First-principles data

[HSE06] tetragonal Ir2MgAl intermetallic (space group P4/mmm): near-Fermi-level density of states (DOS, window half-width ≈ 0.4 eV) = 0.213 states/eV per atom
[PBEsol] CaPS3, neutral Ca vacancy in a sheet, 40-atom cell: total spin moment m_s of the cell = 2 Bohr magnetons, maximum spin magnetic moment on a single atom = 0.180 Bohr magnetons
[MS-B86bl] rhombohedral Ca4PdO6 (calcium palladium oxide) (space group R-3c), La_Ca (6-fold site), 1 out of 16 (remark: doubtful: it includes the strain energy of another functional's geometry): energy of substitution = -0.1 eV
[PBEsol] tetragonal PdPtSn4 intermetallic (space group P4/mmm): volume per atom = 22 A^3/atom
[HSE06] NiB2SiO6 (space group R-3): computed widest DOS gap near the Fermi level E_F = 5.803 eV, computed energy separation between the highest filled and lowest empty states = 5.803 eV, maximum spin magnetic moment on a single atom = 1.779 Bohr magnetons
[r²SCAN] triclinic Hf2NiP (hafnium nickel phosphide) (space group P-1), As_P, 1 out of 8: unit-cell edge length a = 3.584 Å, lattice parameter b = 5.169 Å, lattice constant c = 7.422 Å, average bond length at the dopant site (2 nearest neighbors) = 2.366 Å, lattice volume change on a per-atom basis = 0.739 %
[r²SCAN] Ge2Si5 (space group Cm), neutral Ge vacancy (site 1 of 4), 42-atom cell: mean outward displacement of first-shell atoms from the defect site = -0.623 Å, max. displacement of host atoms = 2.175 Å
[PBEsol] La2Ag3Zn4In (space group P-4m2): near-Fermi-level density of states (DOS, window half-width ≈ 0.4 eV) = 0.686 states/eV per atom
[r2SCAN+rVV10] rhombohedral BaPtAl2 intermetallic (space group R3m), (11-20) surface, thickness t = 10.9 Å: surface energy per unit area = 1.0 J m⁻²
[WC] Au (space group Im-3m), Sn substituting for Au, 1 in 54: near-Fermi-level density of states (DOS, window half-width ≈ 0.4 eV) = 0.316 states/eV per atom
[r2SCAN+D3(BJ)] tetragonal potassium tetrabromoplatinate (K2PtBr4) (space group P4/mmm), S_Br, 1 out of 16: total spin moment m_s of the cell = 1 Bohr magnetons
[r²SCAN] cubic La6In2CO (space group Fm-3m): unit-cell edge length a = 10.34 Å
[HSE06] α-cristobalite silicon dioxide (space group P4_12_12), (001) surface, thickness t = 10.6 Å: computed VBM–CBM gap = 5.5 eV [expt.: bulk SiO2 (quartz, P3121): band gap 9.0 eV (approximate)]
[r²SCAN] high-pressure uranium(VI) oxide, Se_O (site 1 of 3), 1 out of 24 (remark: doubtful: it includes the strain energy of another functional's geometry): energy of substitution = 4.4 eV
[r²SCAN] cubic MgRuIrSn intermetallic (space group F-43m): near-Fermi-level density of states (DOS, window half-width ≈ 0.4 eV) = 0.393 states/eV per atom
[SCAN+rVV10] CdZn3Te4 (space group Pmm2), neutral Te vacancy (next to 2 Cd and 2 Zn), 32-atom cell, from the pure elements (remark: doubtful: it includes the strain energy of another functional's geometry): E_f = 2.5 eV